Simulation summary

transition-state theory on ωB97M(2)//PBE0-D3(BJ) gives the gas-phase reaction AlEt2Cl + HF → AlEtFCl + C2H6 (remark: not checked against measurements; the reactants first form a complex; the barrier from the reactants' complex may be much higher) a log10 of the pseudo-first-order rate coefficient (s⁻¹) at 200 °C under 100 Pa of the co-reactant of 4.3, a log10 of the pseudo-first-order rate coefficient (s⁻¹) at 300 °C under 100 Pa of the co-reactant of 4.0 and a log10 of the pseudo-first-order rate coefficient (s⁻¹) at 400 °C under 100 Pa of the co-reactant of 3.9.
optB88-vdW//rev-vdW-DF2 predicts that formation of TiBr3* and C2H6* from Ti(C2H5)Br3* and H* on Al-terminated γ-TiAl(110) (remark: the same calculation in rev-vdW-DF2 missed its lab check; a much lower path may exist) has a ΔE‡ from the separately adsorbed reactants of 1.32 eV.